With rev-vdW-DF2//r²SCAN+rVV10, we obtain for the reaction O-[C3H9Si]* + NiCp2 → O-Ni(C5H5)* + [C3H9Si]C5H5 (NiCp2 = bis(cyclopentadienyl)nickel) at a full inhibitor layer of (dimethylamino)trimethylsilane (bound by SiMe3(NMe2) + H* → SiC3H9* + C2H7N; 2.8 per nm²), less one molecule per cell, on amorphous SiO2 surface bearing 4.1 OH groups per nm² (lateral cell area: 1.45 nm²) (remark: not checked against measurements; one patch of a glass that a learned potential made; the slab has a lower form) a reaction energy with the products still adsorbed, referenced to the separated reactants of 1.86 eV.
Calculations on the reaction Hf(NMe2)4 → HfC8H24N4(H)* (in which the surface's O-H bond parts, with what it took from the surface in brackets; Hf(NMe2)4 = tetrakis(dimethylamido)hafnium) at a full inhibitor layer of 1-octanethiol (bound by OctSH + OH* → C8H17S* + H2O; 4.2 per nm²) on amorphous HfO2 surface bearing 6.7 OH groups per nm² (at a gas pressure of 10 Pa, in a 1.19 nm² simulation cell) with transition-state theory on optB88-vdW//r²SCAN+rVV10 (remark: not checked against measurements; from a constrained structure, not a true saddle; one patch of a glass that a learned potential made; with estimated vibrations) yield a log10(k/s⁻¹) from the adsorbed state at 250 °C of -29.2.
With transition-state theory on r²SCAN+rVV10, we obtain for the reaction Ta(NtBu)(NMe2)3 → Ta(NtBu)(NMe2)2* + NMe2* (Ta(NtBu)(NMe2)3 = (tert-butylimido)tris(dimethylamido)tantalum) at a full inhibitor layer of butanethiol (bound by BuSH → C4H9S* + ½ H2; 6.1 per nm²), less one molecule per cell, on W (110), bare (at a gas pressure of 10 Pa, in a 1.48 nm² simulation cell) (remark: not checked against measurements; from a constrained structure, not a true saddle; the reference layer relaxed to a lower form; with estimated vibrations) a base-10 logarithm of the Arrhenius A factor for reaction from the adsorbed precursor state in s⁻¹ at 250 °C of 9.1 and a log10(k/s⁻¹) from the adsorbed state at 250 °C of -49.6.
Calculations on the reaction O-[C4H12NSi]* + WCl5 → O-WCl4* + [C4H12NSi]Cl at a full inhibitor layer of bis(dimethylamino)dimethylsilane (bound by SiMe2(NMe2)2 + H* → SiC4H12N* + C2H7N; 1.8 per nm²) on amorphous Al2O3 with 7.2 OH per nm² (1.11 nm² cell, gas at 10 Pa) with transition-state theory on r²SCAN+rVV10 (remark: not checked against measurements; from a constrained structure, not a true saddle; one patch of a glass that a learned potential made; the slab has a lower form; the true top may be higher; with estimated vibrations) yield a log₁₀ of the net reaction rate per surface site (s⁻¹) at 250 °C, side reactions ignored of 3.5, a log₁₀ of the net reaction rate per surface site (s⁻¹) at 400 °C, side reactions ignored of 2.4 and a log₁₀ of the net reaction rate per surface site (s⁻¹) at 550 °C, side reactions ignored of 1.7.
With transition-state theory on r²SCAN+rVV10, we obtain for the reaction Ru(EtCp)2 → C14H17Ru* + H* (by C-H scission; Ru(EtCp)2 = bis(ethylcyclopentadienyl)ruthenium) at a full inhibitor layer of benzenethiol (bound by PhSH → C6H5S* + ½ H2; 1.9 per nm²), less one molecule per cell, on bare Ru(0001) (1.57 nm² cell, gas at 10 Pa) (remark: not checked against measurements; an unconfirmed saddle; the inhibitors move aside, over an unknown barrier; with estimated vibrations) an Arrhenius Ea of the reaction from the adsorbed state at 250 °C of 0.68 eV, a base-10 logarithm of the Arrhenius A factor for reaction from the adsorbed precursor state in s⁻¹ at 250 °C of 13.1, a log10(k/s⁻¹) from the adsorbed state at 250 °C of 6.6, a log10 of the backward rate constant (s⁻¹) at 250 °C of 6.3 and a lg of the reactive collision probability at the surface at 250 °C of 0.0.
Calculations on the reaction Ru(tmm)(CO)3 → Ru(tmm)(CO)2* + CO* (Ru(tmm)(CO)3 = tricarbonyl(trimethylenemethane)ruthenium) at a full inhibitor layer of acetone (bound by acetone → C3H5O* + ½ H2; 3.4 per nm²) on clean TiN(100) surface (at a gas pressure of 10 Pa, in a 1.78 nm² simulation cell) with transition-state theory on r²SCAN+rVV10 (remark: not checked against measurements; from a constrained structure, not a true saddle; its electronic state is in doubt; with estimated vibrations) yield an Arrhenius Ea of the reaction from the adsorbed state at 250 °C of 1.55 eV, a base-10 logarithm of the Arrhenius A factor for reaction from the adsorbed precursor state in s⁻¹ at 250 °C of 13.1, a log10(k/s⁻¹) from the adsorbed state at 250 °C of -1.8 and a log10 of the forward turnover frequency in s⁻¹ at 250 °C, neglecting the reverse reaction of -11.2.
Calculations on the reaction N-H* + MoO2Cl2 → N-MoO2Cl* + HCl at a full inhibitor layer of octylphosphonic acid (bound by OctPO3H2 + NH2* → PC8H18O3* + NH3; 4.3 per nm²), less one molecule per cell, on amorphous Si3N4 with 4.3 NH2 and 4.3 NH per nm² (1.16 nm² cell) with HSE06-D3(BJ)//r²SCAN+rVV10 (remark: not checked against measurements; its edge-sharing tetrahedra may be unusually reactive; one patch of a glass that a learned potential made; the reference layer relaxed to a lower form; the slab has a lower form) yield a reaction energy with the products still adsorbed, referenced to the separated reactants of 0.01 eV.
Calculations on the reaction C4H7O2* → C3H7* + CO2 at a full inhibitor layer of butanoic acid (bound by nPrCOOH → C4H7O2* + ½ H2; 6.1 per nm²) on Cu (111), bare (lateral cell area: 1.48 nm²) with transition-state theory on optB88-vdW//r²SCAN+rVV10 (remark: r2SCAN+rVV10 missed its lab check on layers' densities and losses; with estimated vibrations) yield an Arrhenius activation energy for the forward reaction (250 °C) of 2.77 eV, a common logarithm of the forward-reaction rate coefficient in s⁻¹ at 250 °C of -13.5 and a log10 of the backward rate constant (s⁻¹) at 250 °C of 9.2.
Calculations on the reaction O-H* + HfCl4 → O-HfCl3* + HCl on hydroxylated (0001) surface of hexagonal La2O3 with 10.0 OH groups per nm² (at a gas pressure of 10 Pa, in a 1.20 nm² simulation cell) with transition-state theory on ωB97M-V//r²SCAN+rVV10 (remark: r2SCAN+rVV10 missed its lab check on sticking probabilities; a higher saddle may lie on the way; includes a rearrangement of the surface; other bonds change too; the saddle may be that of another motion; the slab has a lower form; the surface has many forms, and lower ones may exist) yield a log10(k/s⁻¹) from the adsorbed state at 250 °C of 1.8.